| crystal | system | method | remark | result |
|---|---|---|---|---|
| orthorhombic PbZrO3 | molybdenum at the zirconium position | HSE | - | ZPL (h⁺ capture at q = +1) 2.02 eV; lattice relaxation energy for hole capture by the +1 charge state 1.00 eV; mean phonon energy ħω for hole capture at q = +1 72 meV; classical nonradiative hole-trapping barrier (defect charge +1 before capture) 0.26 eV; peak emission energy Eem for hole capture at charge +1 (if radiative) 1.02 eV; luminescence band width at 300 K for capture of a hole by the defect with charge +1 0.67 eV |
| the aqueous cleavage of the Ta-O bond of TaO(OH)2-OTaO(OH)2 (a cluster model of Ta2O5) by HF with H3O⁺ | 3 further explicit waters, etchant at 1 mol/L, its parts already together, a path on which the metal first binds the new group | ωB97M-V/SMD//B3LYP-D4 | this method missed its lab check; includes the metal's uptake of water; the metal may hold too few waters; forms with a further bridge, which can be much lower, were left out | relative electronic energy of the product complex (separated reactants set to zero) -200.1 kJ/mol |
| Si(110) with H beyond one per top Si atom, the excess being 1.6 per nm² | recoil ejection of H from the surface, kick along the outward normal to the H atom, which has 1 H-Si bond to the surface and is outermost, 1.25 nm² cell at 0 K | r2SCAN molecular dynamics | this method missed its lab check on differences between elements' cohesive energies; from the kinematics of one elastic head-on hit from behind, so not a sputtering threshold | lowest helium ion kinetic energy that can impart the threshold recoil 5.90 eV; lowest neon ion kinetic energy that can impart the threshold recoil 20.9 eV; lowest argon ion kinetic energy that can impart the threshold recoil 39.5 eV; lowest krypton ion kinetic energy that can impart the threshold recoil 80.7 eV; lowest xenon ion kinetic energy that can impart the threshold recoil 125 eV; threshold incident electron energy Eth for knock-on ejection 1.74 keV |
| Si dangling bond back-bonded to three N atoms near the interface of Si3N4 on the polar faces of Al0.25Ga0.75N | 5.1 Å into the amorphous Si3N4 from interface 2, the N face, (000-1), of Al0.25Ga0.75N against Si3N4, total charge 0, reaction: among the atoms of Si-H + NH3, a step that breaks Si-H, Si-H and N-H and forms Si-H, Si-H and H-N | r²SCAN | one path at one site in one model; a more direct path may be much lower; not checked against measurements | energy of the transition state with respect to a lone neutral passivated site and a free NH3 molecule 2.39 eV |